Computed values

Crystal  Symmetry  Case  Functional  Remark  Result
CuAgIn5Sn  P4mm  1 + 1 superlattice  PET-MAD-S 1.6 (machine-learned potential)  -  ΔE_f 0.05 eV atom⁻¹
HfTiTa2N4  Pmm2  2 + 2 superlattice  DFT-PBE  -  mass density 12.47 g/cm3; average nearest-neighbor distance 2.182 Å; lattice parameter a 3.011 Å; unit cell dimension b 5.474 Å; unit cell dimension c 10.41 Å; mean nearest-neighbour (NN) distance of hafnium for a coordination number of 6 2.237 Å
Al2SbAs  #31  superlattice, 2/2 stacking  DFT-PBE  -  polycrystalline shear wave velocity 2.935 km/s; Debye characteristic temperature from elastic data 324.7 K
Cd2SSe  P3m1  -  DFT-PBEsol  -  ΔE_f -0.58 eV atom⁻¹
PtSSe  -  two-dimensional (2D) nanosheet, bilayer, 180° twist, Se on top of Se  PBE+D3(BJ)  doubtful  conduction band minimum below the vacuum level 5.15 eV
In2SeS  -  two-dimensional (2D) nanosheet, bilayer, one layer rotated by 180°, S directly above In  r2SCAN+D3(BJ)  -  theoretical band gap E_g 1.64 eV
SnHfCO  #160  -  SevenNet-0 (machine-learned potential)  -  ΔE_f -1.16 eV atom⁻¹
Na2TaNbO6  R3  -  MACE-MPA-0 (machine-learned potential)  -  B_0 111 GPa
Li4Hf2TaV  Pmm2  2 + 2 superlattice  DFT-PBE  doubtful: it includes the strain energy of another functional's geometry  ΔE_f 0.39 eV atom⁻¹
GeBi2SeTe3  -  two-dimensional (2D) nanosheet, 2L, parallel, top-layer Se over bottom-layer Bi  HSE03  doubtful: the step to a band edge, which was taken from another method's bands, may not hold here  theoretical band gap E_g 0.00 eV
Al2Cr2MoNbC2  #156  superlattice, 1/1 stacking  DFT (LDA)  -  ΔE_f -0.28 eV atom⁻¹
MoWSe2S2  #156  superlattice, 4/4 stacking  PBE+D3(BJ)  -  ΔE_f -0.78 eV atom⁻¹
Ti2TaVMo2  Pmma  2 + 2 superlattice  WC  -  DOS within ~0.4 eV of E_F 0.884 states/eV per atom
Pb2Al4CaBaSi2  #156  superlattice, 1/1 stacking  DFT (r2SCAN)  doubtful: it includes the strain energy of another functional's geometry  ΔE_f -0.24 eV atom⁻¹
VGeO4  #65  superlattice, 1/1 stacking  DFT-PBEsol  -  ΔE_f -2.10 eV atom⁻¹
GeBiSbTe4  -  two-dimensional (2D) nanosheet  r2SCAN+rVV10  doubtful  ionisation energy 5.37 eV
Co2Pd2GeSi3  Pm  -  SevenNet-0 (machine-learned potential)  -  B_0 168 GPa
Mg2Pt2TlHgSi2  P3m1  3 + 3 superlattice  DFT-PBE  -  DOS within ~0.4 eV of E_F 0.363 states/eV per atom
Ni4PtPdFe2  #25  superlattice, 1/1 stacking  DFT (LDA)  -  magnetization M 1.16 μ_B/atom
GaInCu2O4  #187  superlattice, 2/2 stacking  DFT (LDA)  -  electron effective mass 0.51 m0
Sn2Au3Ag3  #187  -  r2SCAN+D3(BJ)  doubtful: the average over energy may be far from the value at the Fermi level itself, and can even change the other way  DOS within ~0.4 eV of E_F 0.264 states/eV per atom
Cu3PtNiIr  #156  superlattice, 2/2 stacking  DFT-PBEsol  -  DOS within ~0.4 eV of E_F 0.939 states/eV per atom; spin polarization around the Fermi energy -16.83 %; maximum local spin moment 0.598 μ_B
PdPtSi2  #11  -  DFT-PBE  -  lattice parameter a 5.619 Å; unit cell dimension b 3.574 Å; unit cell dimension c 6.064 Å; mass density 9.754 g/cm3; average nearest-neighbor distance 2.447 Å; interaxial angle β in the conventional cell 90.16 °
Ga3In3P2As2Sb2  #25  superlattice, 1/1 stacking  r2SCAN+D3(BJ)  doubtful: it includes the strain energy of another functional's geometry  ΔE_f -0.29 eV atom⁻¹